According to r²SCAN, Be4Si3CN8 (C2) (-2.4% uniaxial strain along [001]) has an a-axis lattice constant of 8.687 angstrom, a unit-cell parameter b of 6.764 angstrom, a length of lattice vector c of 5.468 angstrom, a calculated density of 3.189 g/cm^3, a mean NN distance of 1.622 angstrom and a minimum first-shell coordination distance d_min of Be of 1.616 angstrom. At the PBEsol+DMFT level, CaLaRu2Sn2 (P4mm) shows a maximum long-time d-shell magnetic moment in the paramagnetic phase of 0.074 μ_B, a largest instantaneous d-shell magnetic moment of 1.453 μ_B and an effective mass enhancement of 1.081.